Simulation summary

At the GGA-PBEsol level, trigonal Zr2CP (space group No. 164) shows a volume of 15.3 Å³ per atom.

According to r²SCAN, trigonal TaMo2 (space group No. 164) has a lowest optical phonon at the zone centre (negative if imaginary) of 166.2 cm⁻¹, a resistivity from phonons at 300 K (in the basal plane) of 4.968 μΩ cm, a resistivity from phonons at 300 K (along c) of 4.534 μΩ cm, an electron-phonon coupling constant λ of 0.245 and an electrons' mean free path at 300 K of 17.90 nm.